Computed values

At the the study of doping limits (r²SCAN+rVV10, against HSE06's band edges) level, MgZnSn₂As₄ (No. 82) shows an n-type pinning energy below the CBM of -0.30 eV and a lowest Fermi level attainable by p-type doping, referenced to the VBM of 0.27 eV. According to r²SCAN, for its lowest face, Ta₅Sn (No. 65) has a surface energy γ of 2.03 J m⁻² and an electron work function of 4.48 eV. At the r²SCAN level, interstitial H in ZrTi4N (C2/c) shows a binding energy (BE) of one additional H atom of 0.73 eV, a ΔV on adding one H atom of 2.8 Å³ and a change in total magnetic moment of the cell on adding one H atom of 0.00 μ_B. According to r²SCAN, the (001) face of Ba₁₆Zr₁₂Ti₃SiO₄₈ (No. 107) (remark: may be polar) has an E_surf of 1.15 J m⁻².